Relaxed structures from a DFT study of these cases:
- a regular Si-Si bond with added H and OH near the interface of SiO2 on Si(001) (model 3)
- a regular Si-Si bond near the interface of SiO2 on Si(001) (model 3)

They can include metastable forms and reference structures, such as a clean host or a free molecule. Learned potentials proposed many of the starting structures, and made any amorphous part.

A periodic cell (H8O70Si133, charge +1, net moment 1 μB), relaxed in HSE06:
211
Lattice="10.8886 0 0 0 10.8886 0 0.5359 0.1607 30.0152" pbc="T T T"
O 2.818 8.205 0.167
O 8.307 2.73 0.271
Si 4.384 4.087 0.646
Si 1.671 7.11 0.613
Si 3.932 9.327 0.637
Si 1.277 1.276 0.697
Si 7.251 1.573 0.783
Si 7.449 7.387 0.788
Si 9.149 9.084 0.758
Si 9.414 3.789 0.876
Si 2.825 5.423 1.845
Si 5.578 8.23 1.944
Si 2.825 0.047 1.962
Si 8.305 5.535 1.989
Si 0.096 8.207 1.972
Si 5.662 2.76 2.058
Si 8.313 10.854 2.08
Si 0.055 2.627 2.163
Si 4.216 6.785 3.244
Si 4.216 1.395 3.323
Si 1.484 4.11 3.303
Si 1.451 9.587 3.329
Si 6.957 4.181 3.385
Si 9.709 6.808 3.373
Si 6.843 9.596 3.389
Si 9.632 1.286 3.496
Si 2.852 8.181 4.604
Si 5.534 0.068 4.744
Si 2.853 2.77 4.663
Si 8.289 2.766 4.72
Si 0.163 5.458 4.716
Si 5.547 5.5 4.694
Si 8.281 8.205 4.66
Si 0.147 10.878 4.782
Si 1.496 1.415 6.045
Si 4.198 4.134 6.036
Si 1.516 6.855 6.027
Si 6.919 6.864 6.027
Si 4.172 9.547 6.023
Si 6.914 1.434 6.071
Si 9.668 4.11 6.058
Si 9.631 9.543 6.065
Si 8.295 0.061 7.396
Si 0.133 2.757 7.408
Si 5.563 2.801 7.399
Si 2.86 5.504 7.397
Si 8.285 5.496 7.362
Si 0.133 8.203 7.378
Si 5.562 8.223 7.383
Si 2.834 10.927 7.377
Si 4.194 1.419 8.698
Si 1.487 4.138 8.731
Si 6.929 4.167 8.745
Si 9.643 6.862 8.703
Si 1.474 9.579 8.742
Si 6.925 9.593 8.728
Si 9.65 1.417 8.774
Si 4.218 6.869 8.762
Si 5.557 0.088 10.035
Si 10.999 5.516 10.033
Si 2.865 2.781 10.063
Si 8.285 2.817 10.101
Si 5.588 5.524 10.121
Si 2.85 8.242 10.102
Si 8.286 8.214 10.062
Si 11.012 10.927 10.113
Si 1.523 1.418 11.416
Si 6.86 1.468 11.4
Si 4.209 4.144 11.435
Si 9.646 4.227 11.425
Si 1.461 6.844 11.4
Si 4.243 9.632 11.416
Si 9.624 9.556 11.439
Si 6.948 6.898 11.479
Si 8.204 0.077 12.684
Si 11.082 2.878 12.665
Si 2.936 0.117 12.79
Si 5.551 2.82 12.833
Si 2.848 5.52 12.75
Si 10.996 8.164 12.779
Si 5.601 8.31 12.796
Si 8.307 5.559 12.865
Si 9.584 1.568 13.825
Si 1.607 9.508 13.988
Si 1.528 4.141 14.123
Si 4.2 6.926 14.056
Si 6.905 4.197 14.189
Si 6.911 9.691 14.207
Si 4.237 1.466 14.254
Si 9.667 6.877 14.297
H 9.682 9.672 14.599
Si 10.727 10.712 14.79
Si 8.274 2.702 15.384
Si 11.02 5.36 15.546
Si 5.518 5.624 15.461
Si 2.802 8.171 15.467
Si 2.812 2.786 15.593
Si 8.278 8.353 15.593
Si 5.526 0.087 15.664
O 1.78 1.732 16.425
O 10.563 10.92 16.528
Si 9.951 3.583 16.711
Si 1.68 6.573 16.812
Si 6.668 7.178 16.797
Si 3.975 9.623 16.848
Si 7.176 1.295 16.914
Si 3.991 4.495 16.858
Si 0.324 1.611 17.12
Si 9.241 9.873 17.16
O 2.833 5.547 17.368
H 3.014 10.527 17.542
O 8.206 0.161 17.568
O 6.837 2.363 18.104
H 9.517 3.953 18.077
O 0.968 7.323 18.074
O 4.887 4.094 18.159
Si 5.347 8.46 18.306
O 9.851 9.043 18.407
O 0.345 1.184 18.65
Si 6.25 3.649 18.906
O 7.33 4.888 19.019
Si 10.627 7.717 19.02
O 9.632 6.429 19.145
O 5.957 9.781 19.101
O 4.656 7.492 19.43
O 7.373 7.526 19.614
Si 8.157 6.09 19.759
H 7.864 8.277 19.96
Si 10.981 1.261 20.243
O 5.85 3.16 20.378
O 11.186 8.19 20.455
O 4.743 0.743 20.648
O 9.394 1.206 20.578
Si 5.708 10.34 20.609
O 0.726 2.648 20.702
O 0.773 10.821 20.881
O 3.305 2.881 21.026
Si 4.704 7.577 21.056
Si 4.775 2.27 21.204
O 7.122 10.823 21.19
O 8.255 5.787 21.336
O 1.728 4.956 21.442
O 3.209 7.223 21.55
O 5.087 9.107 21.46
Si 11.006 9.453 21.458
Si 8.625 0.227 21.625
Si 1.866 3.339 21.61
O 9.403 9.69 21.605
O 5.752 6.543 21.73
Si 7.07 5.93 22.446
Si 2.457 6.062 22.372
O 5.269 2.308 22.739
O 0.768 9.137 22.883
O 6.824 4.444 22.992
O 8.678 0.894 23.076
O 1.596 2.802 23.099
O 3.591 5.237 23.179
O 1.429 6.686 23.438
O 7.526 6.916 23.638
Si 6.075 3.255 23.774
H 1.872 3.291 23.88
Si 0.642 7.975 24.003
O 9.99 7.585 24.201
Si 8.096 1.076 24.567
O 7.107 2.347 24.603
Si 3.872 5.001 24.742
O 5.068 3.935 24.83
Si 8.594 7.127 24.838
O 7.288 10.615 24.961
O 2.532 4.297 25.322
O 4.194 6.417 25.421
O 1.253 8.49 25.386
O 9.351 1.377 25.532
O 8.765 5.699 25.583
O 5.529 8.707 25.784
H 2.799 10.46 25.779
O 8.077 8.272 25.866
Si 6.959 9.44 26.026
O 0.752 2.632 26.232
Si 2.14 9.334 26.448
Si 4.605 7.568 26.484
Si 10.154 2.158 26.69
Si 2.01 3.542 26.655
O 3.271 8.305 27.027
O 9.349 3.519 27.067
Si 9.009 5.106 27.066
O 3.198 2.632 27.244
O 5.386 4.137 27.475
O 6.945 10.152 27.481
O 5.443 6.807 27.647
O 1.167 9.915 27.606
O 1.669 4.69 27.72
O 10.242 5.962 27.696
O 5.396 1.436 27.758
O 10.348 1.092 27.892
O 7.668 5.347 27.922
Si 4.605 2.819 28.009
Si 6.086 5.42 28.186
Si 6.16 0.223 28.518
Si 0.609 5.506 28.611
Si 11.047 10.695 28.599
O 9.945 9.661 29.187
O 1.399 6.73 29.299
O 5.091 10.2 29.318
H 7.707 7.315 29.37
O 7.216 0.924 29.506
O 4.371 3.125 29.586
H 2.328 2.331 29.673
O 10.902 4.486 29.693
O 5.812 5.318 29.781
O 0.932 0.298 29.926

A periodic cell (H8O70Si133), relaxed in HSE06:
211
Lattice="10.8886 0 0 0 10.8886 0 0.5359 0.1607 30.0152" pbc="T T T"
O 2.818 8.196 0.171
O 8.317 2.719 0.278
Si 1.661 7.108 0.619
Si 3.935 9.32 0.641
Si 1.293 1.304 0.729
Si 4.421 4.12 0.658
Si 7.253 1.573 0.801
Si 7.47 7.392 0.796
Si 9.157 9.116 0.766
Si 9.429 3.79 0.856
Si 2.833 5.425 1.857
Si 2.83 0.037 1.978
Si 8.331 5.532 1.995
Si 0.103 8.216 1.985
Si 5.587 8.222 1.953
Si 5.685 2.78 2.082
Si 8.312 10.857 2.113
Si 0.054 2.636 2.184
Si 4.233 1.389 3.334
Si 1.503 4.1 3.326
Si 4.234 6.774 3.267
Si 6.994 4.175 3.416
Si 9.728 6.801 3.391
Si 1.469 9.574 3.357
Si 6.852 9.575 3.416
Si 9.646 1.281 3.524
Si 2.869 8.162 4.637
Si 2.868 2.748 4.691
Si 0.181 5.444 4.741
Si 5.569 5.482 4.724
Si 8.292 8.179 4.693
Si 5.544 0.051 4.767
Si 8.309 2.749 4.762
Si 0.163 10.862 4.813
Si 1.52 1.387 6.088
Si 6.933 1.403 6.104
Si 4.223 4.102 6.067
Si 9.698 4.086 6.096
Si 1.539 6.825 6.063
Si 6.942 6.832 6.078
Si 4.191 9.524 6.06
Si 9.651 9.512 6.098
Si 5.58 2.76 7.439
Si 2.882 5.465 7.434
Si 8.312 5.453 7.417
Si 0.148 8.162 7.419
Si 5.575 8.192 7.429
Si 2.855 10.892 7.429
Si 8.312 10.912 7.435
Si 0.157 2.727 7.456
Si 4.224 1.378 8.758
Si 9.675 1.371 8.818
Si 1.522 4.096 8.786
Si 6.958 4.103 8.795
Si 4.235 6.822 8.81
Si 9.678 6.809 8.765
Si 1.491 9.531 8.786
Si 6.946 9.554 8.777
Si 2.891 2.733 10.128
Si 11.041 5.46 10.112
Si 8.303 8.162 10.106
Si 5.587 10.933 10.105
Si 8.307 2.745 10.168
Si 5.616 5.465 10.159
Si 2.853 8.184 10.156
Si 11.032 10.875 10.161
Si 1.549 1.355 11.472
Si 6.908 1.386 11.508
Si 4.255 4.09 11.496
Si 9.684 4.144 11.487
Si 1.49 6.792 11.505
Si 6.978 6.825 11.523
Si 9.641 9.495 11.485
Si 4.256 9.569 11.457
Si 11.083 2.765 12.747
Si 2.914 5.46 12.838
Si 5.602 8.223 12.819
Si 8.239 10.844 12.798
Si 2.942 10.916 12.845
Si 5.593 2.771 12.916
Si 8.352 5.491 12.911
Si 10.97 8.112 12.855
Si 9.634 1.411 13.951
Si 1.553 9.468 14.048
Si 1.56 4.063 14.15
Si 4.263 6.877 14.176
Si 4.266 1.376 14.293
Si 6.973 4.158 14.271
Si 6.917 9.515 14.272
Si 9.651 6.822 14.389
Si 10.834 10.709 15.117
H 9.811 9.654 15.348
Si 8.366 2.675 15.448
Si 2.782 8.124 15.515
Si 2.975 2.837 15.613
Si 11.094 5.345 15.557
Si 5.684 5.652 15.586
Si 5.598 10.881 15.67
Si 8.143 8.134 15.753
O 0.402 0.376 16.569
Si 10.085 3.589 16.718
Si 4.172 4.45 16.769
Si 3.946 9.629 16.832
Si 7.321 1.144 16.88
O 2.183 2.181 16.91
Si 1.786 6.45 16.896
Si 0.638 1.819 17.249
O 3.006 5.457 17.339
Si 6.717 7.008 17.253
O 8.497 10.975 17.349
H 3.022 10.581 17.5
Si 8.872 9.392 17.555
O 10.371 8.854 17.927
O 5 3.853 18.036
H 9.649 4.003 18.064
O 6.821 1.959 18.204
O 1.142 6.929 18.308
Si 5.175 8.461 18.379
O 0.397 1.556 18.807
O 9.501 6.415 18.839
Si 6.289 3.342 18.854
O 7.495 4.429 18.92
Si 10.668 7.562 18.892
O 8.163 8.967 18.97
Si 7.929 6.009 19.099
H 7.347 9.439 19.197
O 5.742 9.778 19.265
O 4.568 7.479 19.543
Si 10.869 1.212 20.302
O 5.749 3.047 20.334
O 10.96 8.055 20.4
O 9.258 1.054 20.523
O 7.712 6.302 20.698
O 0.634 10.67 20.712
Si 5.519 10.324 20.794
O 4.6 0.743 20.886
O 3.17 2.892 21.058
O 0.525 2.441 21.167
Si 4.45 7.588 21.159
Si 4.655 2.317 21.261
O 6.986 10.699 21.335
Si 10.889 9.337 21.378
O 2.95 7.142 21.541
Si 8.529 0.126 21.645
O 1.501 4.829 21.641
O 4.784 9.122 21.589
O 9.336 9.622 21.74
Si 1.765 3.221 21.813
O 5.492 6.638 21.93
Si 6.999 6.098 22.141
Si 2.284 5.985 22.449
O 6.977 4.543 22.613
O 0.804 9.047 22.74
O 5.194 2.549 22.771
O 8.639 0.892 23.05
O 3.492 5.217 23.194
O 1.773 2.696 23.331
O 7.687 6.948 23.342
Si 6.209 3.505 23.597
O 1.348 6.641 23.58
H 2.231 3.187 24.017
Si 0.648 8.038 23.984
O 9.993 7.74 24.255
O 7.21 2.563 24.438
Si 8.072 1.202 24.515
O 5.383 4.361 24.694
Si 3.965 5.113 24.721
Si 8.553 7.214 24.685
O 7.161 10.825 24.99
O 1.307 8.671 25.295
O 2.808 4.208 25.412
O 4.09 6.576 25.365
O 9.34 1.455 25.486
O 8.704 5.821 25.514
O 7.921 8.364 25.646
O 5.42 8.851 25.796
H 2.84 10.595 25.873
Si 6.874 9.559 25.963
O 0.767 2.705 26.213
Si 2.128 9.449 26.446
Si 4.532 7.667 26.473
Si 10.151 2.241 26.636
Si 2.048 3.563 26.682
O 9.338 3.611 26.969
Si 8.962 5.192 26.983
O 3.207 8.383 27.063
O 3.123 2.603 27.405
O 5.292 4.153 27.453
O 6.948 10.169 27.47
O 1.643 4.781 27.648
O 5.378 6.836 27.588
O 1.095 9.986 27.571
O 10.189 6.017 27.68
O 5.395 1.446 27.767
O 7.601 5.378 27.828
O 10.314 1.182 27.859
Si 4.586 2.814 28.052
Si 6.023 5.447 28.126
Si 6.163 0.227 28.522
Si 0.567 5.536 28.577
Si 11.013 10.789 28.58
O 9.929 9.754 29.207
O 1.357 6.735 29.318
O 5.099 10.194 29.321
H 7.732 7.299 29.38
O 7.211 0.924 29.524
O 4.445 3.108 29.637
O 10.881 4.471 29.633
O 5.791 5.351 29.732
H 2.392 2.409 29.781
O 0.943 0.395 29.876
